First-principles data

ordered MoS$_{1.5}$Se$_{0.5}$ (P3m1, No. 156), +1% strain along [1$\bar{1}$00], no Poisson relaxation by HSE06@PBE => calculated minimum vertical band gap 1.883 eV